TiPt2S2Se4 [P3m1, no. 156] by PBEsol+DMFT → maximum long-time d-shell magnetic moment in the paramagnetic phase 0.048 Bohr magnetons, maximum instantaneous local moment of a d shell 1.443 Bohr magnetons
V2S3Se [Pm] by PBEsol+DMFT → maximum long-time d-shell magnetic moment in the paramagnetic phase 0.611 Bohr magnetons, maximum instantaneous local moment of a d shell 1.877 Bohr magnetons, ratio of the quasiparticle effective mass to the band mass 1.585
HfNbCSn [P-6m2, no. 187] by PBEsol+DMFT → maximum long-time d-shell magnetic moment in the paramagnetic phase 0.133 Bohr magnetons, maximum instantaneous local moment of a d shell 1.710 Bohr magnetons, ratio of the quasiparticle effective mass to the band mass 1.073
intermetallic MoZn3 [P4/mmm, no. 123] by PBEsol+DMFT → maximum long-time d-shell magnetic moment in the paramagnetic phase 0.136 Bohr magnetons, maximum instantaneous local moment of a d shell 1.731 Bohr magnetons, ratio of the quasiparticle effective mass to the band mass 1.085
Rb2MnCl5Br [I4mm, no. 107] by PBEsol+DMFT → maximum long-time d-shell magnetic moment in the paramagnetic phase 3.274 Bohr magnetons, maximum instantaneous local moment of a d shell 3.483 Bohr magnetons
titanium tantalum niobium nitride TiTaNb2N4 [P4mm, no. 99], lattice fixed to that of HfTaNb2N4 by PBEsol+DMFT → maximum long-time d-shell magnetic moment in the paramagnetic phase 0.115 Bohr magnetons, maximum instantaneous local moment of a d shell 1.596 Bohr magnetons
yttrium cobalt fluoride YCoF6 [R-3, no. 148], lattice fixed to that of InCoF6 by PBEsol+DMFT → maximum long-time d-shell magnetic moment in the paramagnetic phase 3.810 Bohr magnetons, maximum instantaneous local moment of a d shell 3.832 Bohr magnetons
TaFePtPd [I-4m2], +2% biaxial strain in the (001) plane, other dimensions held by PBEsol+DMFT → maximum long-time d-shell magnetic moment in the paramagnetic phase 2.044 Bohr magnetons, maximum instantaneous local moment of a d shell 2.443 Bohr magnetons
hafnium rhodium boride HfRh3B [Pm-3m, no. 221] by PBEsol+DMFT → maximum long-time d-shell magnetic moment in the paramagnetic phase 0.041 Bohr magnetons, maximum instantaneous local moment of a d shell 1.211 Bohr magnetons
manganese metagermanate (MnGeO3) [Pmma, no. 51] by PBEsol+DMFT (remark: not the ground state) → maximum long-time d-shell magnetic moment in the paramagnetic phase 4.821 Bohr magnetons, maximum instantaneous local moment of a d shell 4.840 Bohr magnetons
hafnium tungsten vanadium nitride HfW4VN6 [P3m1, no. 156], lattice fixed to that of HfTi4VN6 by PBEsol+DMFT → maximum long-time d-shell magnetic moment in the paramagnetic phase 0.493 Bohr magnetons, maximum instantaneous local moment of a d shell 1.797 Bohr magnetons, ratio of the quasiparticle effective mass to the band mass 1.211
intermetallic MnFe5 [F-43m, no. 216], P = 5 GPa by PBEsol+DMFT → maximum long-time d-shell magnetic moment in the paramagnetic phase 3.367 Bohr magnetons, maximum instantaneous local moment of a d shell 3.583 Bohr magnetons
copper silver vanadium telluride Cu2AgVTe4 [P-42m, no. 111] by PBEsol+DMFT → maximum long-time d-shell magnetic moment in the paramagnetic phase 0.067 Bohr magnetons, maximum instantaneous local moment of a d shell 1.880 Bohr magnetons
TiSiP2 [Pm, no. 6], lattice fixed to that of ZrSiP2 by PBEsol+DMFT → maximum long-time d-shell magnetic moment in the paramagnetic phase 0.032 Bohr magnetons, maximum instantaneous local moment of a d shell 1.579 Bohr magnetons
CaCoMnGe2 [I-4m2] by PBEsol+DMFT → maximum long-time d-shell magnetic moment in the paramagnetic phase 2.294 Bohr magnetons, maximum instantaneous local moment of a d shell 2.810 Bohr magnetons
lanthanum titanium carbide LaTiC [Pmmn, no. 59], lattice fixed to that of LaScC by PBEsol+DMFT → maximum long-time d-shell magnetic moment in the paramagnetic phase 0.152 Bohr magnetons, maximum instantaneous local moment of a d shell 1.541 Bohr magnetons, ratio of the quasiparticle effective mass to the band mass 1.082